First-principles data

crystal & space group & system & method & remark & result \\
\hline
Ba$_{2}$HfZrSn$_{4}$O$_{14}$ & No. 5 & - & MACE-MPA-0 (machine-learned potential) & - & volume 17 Å³/atom \\
Ba2LaRuS5O & I4mm & - & DFT (PBEsol) & not the ground state & energy of formation -1.5 eV/atom \\
InGaAl3N5 & Cm & Ge at the Al position (Ge_Al) (site 2 of 3), sublattice concentration 1/9 & r2SCAN+rVV10 & - & substitution energy 4.2 eV \\
Pd$_{7}$CuP$_{2}$ & No. 139 & - & DFT (r2SCAN) & doubtful & density of states within about 0.2 eV of the Fermi level 0.482 states/eV per atom \\
PtIn$_{2}$ & No. 225 & Si on the Pt site, 6.25% Si doping & vdW-DF3-opt1 & doubtful & density of states within about 0.4 eV of the Fermi level 0.363 states/eV per atom \\
ZrNi$_{4}$In & No. 216 & - & AM05 & - & density of states within about 0.4 eV of the Fermi level 0.846 states/eV per atom \\
(0 1 0)-oriented Al$_{5}$NAs$_{4}$ surface & No. 8 & 3.8 Å slab & hybrid DFT (HSE06) & - & electron affinity 3.3 eV \\
PtAg$_{5}$ & No. 187 & Au on the Ag site (site 2 of 3), 1/20 substitution & r2SCAN+SOC & doubtful: it includes the strain energy of another functional's geometry & substitution energy -0.2 eV \\
Tl2ReCl6 & Fm-3m & (111) surface, 22.5 Å film & HISS & not the ground state & calculated band gap 3.5 eV \\
(1 0 0)-oriented Sr$_{2}$NiO$_{3}$Cl surface & No. 129 & 9.5 Å slab & hybrid DFT (HSE06) & - & calculated band gap 0.0 eV \\
CrWCN & No. 156 & - & OFR2 & doubtful: it includes the strain energy of another functional's geometry & energy of formation -0.4 eV/atom \\
Mg$_{2}$Ga & No. 155 & - & hybrid DFT (HSE06) & - & calculated band gap 0.0 eV \\
AgCu$_{8}$ & No. 148 & - & SOGGA & - & density of states within about 0.2 eV of the Fermi level 0.304 states/eV per atom \\
modified-fluorite RuO$_{2}$ & - & Ir on the Ru site, 1/8 substitution & r2SCAN+SOC & - & density of states within about 0.4 eV of the Fermi level 0.460 states/eV per atom \\
AgSeF$_{5}$ & No. 9 & - & DFT (PBEsol) & - & shear modulus (Hill average) 3.70 GPa; Young's modulus (Hill average) 9.58 GPa; Poisson's ratio (Hill average) 0.295 \\
(1 1 0)-oriented CoPt$_{3}$ surface & No. 47 & 6.6 Å slab & DFT (PBEsol) & - & density of states within about 0.2 eV of the Fermi level 1.410 states/eV per atom; largest spin moment on one atom 2.088 μB \\
MnRb$_{3}$H$_{5}$ & I4/mcm & - & DFT (r2SCAN) & not the ground state & largest spin moment on one atom 3.680 μB \\
In$_{3}$Ga$_{3}$NP$_{4}$As & No. 1 & - & PET-OMAD-S (machine-learned potential) & - & energy of formation -0.2 eV/atom \\
CsAuS & No. 63 & - & DFT (r2SCAN) & - & calculated widest gap near the Fermi level 2.186 eV; calculated gap between filled and empty levels 2.186 eV \\
CoC$_{4}$N$_{2}$H$_{4}$Cl$_{2}$ & - & 2D slab & DFT (r2SCAN) & doubtful: the run may have ended in a false, metastable or unconverged electronic or spin state & ionization energy 5.3 eV \\
Ag2GeTe3 & Cc & Nb substituting for Ge, 1 in 6 & DFT (PBEsol) & doubtful & net spin moment of the cell 0.475 μB; largest spin moment on one atom 0.180 μB \\
Mg$_{4}$Zr$_{3}$TiO$_{12}$ & No. 2 & - & DFT (r2SCAN) & doubtful & mean electron mass 1.36 m_e \\
Mg$_{4}$Pd$_{6}$SnPb & No. 12 & - & vdW-DF-cx & - & density of states within about 0.4 eV of the Fermi level 0.369 states/eV per atom \\
Nb$_{2}$AlSb$_{3}$ & No. 115 & neutral interstitial Sb, periodic cell with 24 atoms & DFT (r2SCAN) & - & density of states within about 0.4 eV of the Fermi level 0.355 states/eV per atom \\
La2YLuO6 & P21/c & S substituting for O (site 2 of 3), 4.17% S & DD-r2SCANH & - & calculated widest gap near the Fermi level 6.535 eV; calculated gap between filled and empty levels 6.535 eV \\
Sn2O3 & C2/m & sheet, 1 layer & r2SCAN+D3(BJ)-ATM & - & cleavage energy 0.3 J/m2 \\
LaPdGe$_{2}$Si & No. 107 & - & rev-vdW-DF2 & - & volume 20 Å³/atom \\
(1 0 0)-oriented Zn$_{2}$SnSiAs$_{4}$ surface & No. 121 & 5.7 Å slab & HISS & - & electron affinity 4.9 eV \\
LaY4Ag & P4/mmm & Cd substituting for Ag, 1 in 4 & hybrid DFT (HSE06) & - & density of states within about 0.4 eV of the Fermi level 1.168 states/eV per atom \\
Pd$_{8}$AuIn$_{2}$ & No. 71 & - & PET-OMat-S (machine-learned potential) & - & bulk modulus 116 GPa \\
Sr$_{2}$Pt$_{4}$CuAl$_{3}$ & No. 115 & neutral vacant Al site (4-fold site), 30-atom supercell, elemental reference states & hybrid DFT (HSE06) & doubtful: it includes the strain energy of another functional's geometry & defect formation energy 1.9 eV \\
MgAu$_{14}$Cu & No. 123 & Zn on the Au site (site 4 of 5), 1/28 substitution & hybrid DFT (HSE06) & - & substitution energy -0.3 eV \\